| formula | symmetry | system | method | remark | result |
|---|---|---|---|---|---|
| Pt3Cu2Al3 | P4mm | neutral H interstitial, 32-atom cell, from the pure elements | r2SCAN | - | defect formation enthalpy ΔHf 0.56 eV |
| Ir3Co | I4/mmm | (100) surface, 5.6 Å film | PBEsol | doubtful | work function φ 5.40 eV |
| Cu3Pt(100) | #139 | 9.3 Å thick film | GAM | doubtful: it includes the strain energy of another functional's geometry | surface energy 1.51 J/m^2 |
| IrAsTe | #198 | - | r2SCAN | - | computed band gap 1.08 eV |
| ZnAgPd3 | #12 | - | r2SCAN+D3(BJ) | - | average DOS within approximately ±0.4 eV of the Fermi level 0.379 states/eV per atom |
| BiFr3 | - | thin (110)-oriented layer, ~10 Å thick | HSE06 | - | computed band gap 0.00 eV |
| Pb5SnS5Se | P3m1 | - | HSE06 | - | computed largest energy gap near the Fermi level 0.663 eV; computed energy separation between the highest filled and lowest empty states 0.663 eV |
| InZn3Ca2(010) | #8 | 9.1 Å thick film | r2SCAN | - | work function φ 3.64 eV |
| AgBa2B2S6 | #12 | - | TM | - | formation enthalpy -1.10 eV atom⁻¹ |
| Sn2InAg7Au2 | #156 | neutral vacant gold site (Va_Au) (next to 6 Ag and 6 Au), 48-atom host supercell, chemical potentials taken from the elemental phases | PBEsol | - | defect formation enthalpy ΔHf 0.88 eV |
| TiCrAlC | P-6m2 | (11-20) surface, 7.3 Å film | PBEsol | - | average DOS within approximately ±0.2 eV of the Fermi level 0.720 states/eV per atom; spin polarisation near the Fermi level 9.84 %; highest spin magnetic moment among all atomic sites 1.000 μ_B |
| Ga9Cu2Ca3 | #12 | - | PBEsol | - | average DOS within approximately ±0.4 eV of the Fermi level 0.264 states/eV per atom |